DFT results

GLLB-SC predicts that Li2NbBiO6 (R3) has an electron effective mass m* of 0.82 m_e.
rev-vdW-DF2 gives AlB5P6 (Amm2) a volume of 17.0 Å³/atom.
MACE-MPA-0 (machine-learned potential) gives anti-CdCl2-type caesium oxide (R-3m) ((0001) plane strained biaxially by -2.4%) (remark: doubtful: it relaxed to a cell whose proportions differ from the given one's by over 8%) an E(ε) − E(0) of 2.738 meV per atom and a mean in-plane stress σ∥ (positive = tensile) of -0.626 GPa.
GFN1-xTB (tight binding) gives an atomically thin sheet of tungsten diselenide (WSe2) (+3% in-plane uniaxial strain perpendicular to the shortest lattice vector) an E(ε) − E(0) of 10.98 meV per atom and an in-plane uniaxial stress (+ tensile, − compressive) of 3.562 N/m.